Computed values

We ran r²SCAN on CaAcNi4 in F-43m and found that its mean atomic volume is 16.2 Å3/atom. We ran r2SCAN+rVV10 on Pt3ThS4 in Pm-3n, #223 and found that its heat of formation is -1.04 eV atom⁻¹. We ran r²SCAN on Ca3Sc2O6 in C2/m and found that its heat of formation is -3.45 eV atom⁻¹. When Rb3LaF6 in P21/c, #14 is calculated with r²SCAN, the total magnetic moment per atom is 0.00 Bohr magnetons per atom. We ran r2SCAN+rVV10 on Cs2Ru3Rh3P5 in Imm2, #44 and found that its density is 6.53 g/cm3, its crystal binding energy relative to isolated atoms is 5.13 eV atom⁻¹ and its N(EF) is 0.251 per eV per atom. We ran HSE (32% exact exchange) with Kumagai-Oba charge correction on Sn in Al27Ga19In2N48 and found that its depth of the (+/−) charge transition level is 0.207 eV, its effective U is -0.228 eV and its E_opt is 1.70 eV. When RbMgBO3 in P213, #198 is calculated with G₀W₀@r2SCAN, the lowest direct r2SCAN+G0W0 bandgap is 7.98 eV and the difference between the direct and fundamental band gaps (G0W0 from r2SCAN) is 0.16 eV. We ran PBEsol on HfO2: polar orthorhombic HfO2 with 3 Si and 1 H added, and 3 Hf removed, in charge state −1, structure 1d07c7 and found that its energy change from the start is -1.61 eV.